Task: estimate the DFT-PBEsol result for tetragonal Sr$_{5}$Mg (P4/mmm, No. 123).
Answer: volume 46.5 Å³ per atom

Task: estimate the HSE03+SOC result for orthorhombic CaTl$_{2}$Te$_{4}$ (Cccm, No. 66).
Answer: computed smallest direct gap 0.525 eV

Task: estimate the DFT-PBEsol result for rhombohedral BeCd$_{3}$S$_{2}$Se$_{2}$ (R3m, No. 160).
Answer: volume 19.0 Å³ per atom

Task: estimate the DFT (LDA) result for trigonal Sn$_{2}$GeSe$_{3}$ (P3m1, No. 156).
Answer: bulk modulus 50 GPa